First-principles data

A (111)-oriented surface of Ba$_{2}$Si (dibarium silicide) [Fm$\bar{3}$m] was studied in the study of adsorption in HSE06 (starting from r²SCAN's structures), where its adsorption energy of S by HSE06 equals -2.42 eV.
Within r²SCAN+rVV10, W(N$_{3}$)$_{6}$ (tungsten hexaazide) [P$\bar{3}$] is found to have a density of 2.68 g/cm³, an energy above competing phases of 672 meV/atom and a cohesive energy of 4.44 eV/atom.
Fe3Ir2Ga [Immm] was studied in r2SCAN, where its energy of formation equals -0.27 eV/atom.
A (101)-oriented surface of Al4 Cu1 Pt1 [P4/mmm] was studied in r2SCAN, where its work function equals 4.21 eV.